{"compound": "ordered W0.75Mo0.25", "space_group": "R-3m", "system": "(0001) surface, 3.7 Å thick", "method": "MACE-MPA-0 (machine-learned potential)", "E_surf [J m-2]": 3.29}
{"compound": "TiSiC2", "space_group": "P63mc", "system": "(11-20) surface, 4.9 Å thick", "method": "PET-OMat-S+D3(BJ) (machine-learned potential)", "E_surf [J m-2]": 2.35}
{"compound": "AuLaGe", "space_group": "P63mc", "system": "(11-20) surface, 9.0 Å thick", "method": "WC", "remark": "doubtful", "mean density of states in a window of roughly ±0.2 eV centred on E_F [states/eV per atom]": 0.263}
{"compound": "GaB2As3", "space_group": "P3m1", "method": "optB88-vdW", "calculated energy of the lowest unoccupied state relative to the highest occupied state [eV]": 0.038}
{"compound": "L12 CdPt3", "system": "(111) surface, 9.2 Å thick", "method": "r2SCAN", "mean NN distance [Å]": 2.783, "height difference between the highest and lowest nuclei in the film [Å]": 7.488, "minimum atomic pair distance r_min [Å]": 2.767}
{"compound": "GaCo", "system": "(110) film, t ≈ 12 Å, outermost Ga atoms replaced with Ti", "method": "r2SCAN", "mean density of states in a window of roughly ±0.2 eV centred on E_F [states/eV per atom]": 0.773}
{"compound": "Ga8Te3SeS4", "system": "sheet", "method": "HSE06@PBE", "calculated bandgap [eV]": 1.93}
{"compound": "arsenopyrite-type RuSbTe", "space_group": "P21/c", "method": "PBEsol", "minimum atomic pair distance r_min [Å]": 2.578}